Calculated properties

## a-SiO₂ surface terminated by 4.1 Si-CH₃ nm⁻², reaction RuO4 → RuO4* (with its Ru=O added across a bond of the surface's Si, which opens), 1.45 nm² surface unit cell, gas-phase pressure of 10 Pa
transition-state theory on optB88-vdW//r2SCAN+rVV10 results
remark: r2SCAN+rVV10 missed its lab check on sticking probabilities; a lower, reacted state exists; may include the release of crowding strain; one patch of a glass that a learned potential made; the product can fall back, so it assumes a further step that takes 1 s; the slab may have a lower form; with estimated vibrations
log10 of net reaction events per site per second at 150 °C, disregarding competing reactions: -18.0
log10 of net reaction events per site per second at 250 °C, disregarding competing reactions: -17.0
log10 of net reaction events per site per second at 350 °C, disregarding competing reactions: -16.2
log10 of net reaction events per site per second at 450 °C, disregarding competing reactions: -15.7